Nb2Ta4Mo3 (P-3m1) was studied in r2SCAN+rVV10 (remark: doubtful: it includes the strain energy of another functional's geometry), where its E_form equals -0.09 eV per atom. Within DFT (r2SCAN), tetragonal PrSCl (No. 129) is found to have a net magnetic moment μ of 0.67 μ_B/atom. tetragonal ScPt3Ge (No. 99) was studied in r2SCAN-L, where its density of electronic states g(E) within roughly 0.2 eV on either side of the Fermi level equals 0.380 states/eV per atom. rhombohedral LiInO2 (No. 166) was studied in hybrid DFT (HSE06), where its conduction-band effective mass equals 0.34 mₑ. Within mBEEF, tetragonal SrMgCoGa2 (No. 123) (FM state) (remark: doubtful: it includes the strain energy of another functional's geometry) is found to have an E_form of -0.28 eV per atom. Within DFT (LDA), monoclinic ordered Bi2S1.5Te1.5 (No. 8) (+3% biaxial strain in (0001), no Poisson relaxation) (remark: doubtful: the gap is so narrow that the bands may be inverted) is found to have a conduction-band effective mass of 0.30 mₑ. Within DFT (PBEsol), trigonal CsTlHg2Sb2 (No. 164) is found to have a Hill-averaged shear modulus GH of 11.49 GPa, a Young's modulus (Voigt–Reuss–Hill average) of 30.01 GPa, an elastic tensor component C11 of 62.48 GPa, an elastic tensor component C12 of 36.75 GPa, an elastic tensor component C13 of 17.41 GPa and an elastic tensor component C33 of 19.77 GPa. Within HSE06+D3, rhombohedral As2O3 (No. 160) (-3% uniaxial strain parallel to [1-100]) (remark: doubtful) is found to have a conduction-band effective mass of 1.24 mₑ. Within DFT (PBEsol), hexagonal La2O3 (remark: doubtful) is found to have a hole effective mass mh* harmonically averaged over directions of 1.557 mₑ. Within rVV10, rhombohedral MoS2 (No. 166) is found to have a density of electronic states g(E) within roughly 0.2 eV on either side of the Fermi level of 0.513 states/eV per atom and an average Fermi velocity of 3.241 10⁵ m/s. Within PET-OMAD-S (machine-learned potential), orthorhombic Ta5TiSi8 (No. 38) (remark: without LO-TO splitting) is found to have a top zone-centre optical mode of 350 1/cm. Within DFT (PBEsol), monoclinic Cr2Fe5Pd3 (No. 10) ([001]–[010] shear strain: +3.38%) (remark: doubtful) is found to have a net magnetic moment μ of 0.87 μ_B/atom.